First-principles data

With PBEsol + transition-state theory with r2SCAN vibrations, we obtain for Pd2Al3 (space group #164) (Al excess of 0.2 at.%) (remark: the same calculation in r2SCAN missed its lab check on diffusion in compounds; a lower path may exist) an activation energy for net-transport (non-tracer) diffusion of whole formula units in the basal plane at 300 °C of 2.91 eV, a lg(D_⊥c/(cm²/s)) for net, non-tracer transport of complete formula units, T = 100 °C of -35.0, a lg(D_⊥c/(cm²/s)) for net, non-tracer transport of complete formula units, T = 300 °C of -22.9 and a lg(D_⊥c/(cm²/s)) for net, non-tracer transport of complete formula units, T = 400 °C of -19.1.